compound & space group & system & functional & remark & result \\
\hline
melt-quenched amorphous InGaZnO4 (quench rate 270 K/ps) & - & O atom (bonded to 1 In, 1 Ga and 2 Zn; 3.77 Å from the defect) at an O vacancy holding one H (charge -1; as H on metal; the missing O was bonded to 1 In, 1 Ga and 2 Zn; nearest metals Ga at 1.9 Å, In at 2.2 Å, Zn at 2.2 Å, Zn at 2.7 Å and Zn at 3.6 Å) & r²SCAN & such values missed their lab check; a learned potential made the glass; it may ionize in a larger cell; metals trap two of the electrons, and in HSE06 such forms are almost never as stable as charge +1 & electric quadrupole coupling constant C_Q of the O-17 nucleus -2.49 MHz; electric field gradient asymmetry parameter 0.44 \\
W solute at the Σ9(221)[1-10] STGB in fcc Cu & - & areal solute density 1/0.77 nm⁻² & r²SCAN & not checked against measurements & solute segregation energy at the fracture surface, lowest-energy site of both surfaces, relative to a substitutional site in bulk Cu (negative means attraction to the surface) -0.20 eV \\
hexagonal La2O3 & P-3m1 & F on O's site, charge 0, spin 1/2, on the O site with 6 La at a mean 2.73 Å, about C3v symmetry, nucleus: F with 6 La at 2.79 to 2.84 Å and 6 O at 3.08 to 3.11 Å, part of the defect, 5.04 Å from the atom with the most spin & r2SCAN on HSE06 geometries & this charge is never the stable one; the defect's images may have set the spin's place & local spin population from Voronoi analysis 0.018 electrons \\
cubic SrTiO3 & Pm-3m & B on O's site & r2SCAN with HSE06 band edges + a hydrogenic model with r2SCAN's band mass & an unsure finite-size correction; the host's gap is unsure & transition level (+5/+4) above E_v 3.31 eV; transition level (+5/+4) below E_c 0.02 eV \\